Calculated properties

* HfSc$_{2}$N in #71, (001) plane strained biaxially by +1.2%: HSE density of states within about 0.2 eV of the Fermi energy 0.463 states/eV per atom, avg. Fermi velocity v$_{F}$ 3.958 10⁵ m/s, energy difference ΔE with respect to the unstrained lattice 5.030 meV per atom, average in-plane normal stress (+ tensile, − compressive) 3.556 GPa
* Ru$_{3}$WNbTa in #6: BLYP density of states within about 0.2 eV of the Fermi energy 0.448 states/eV per atom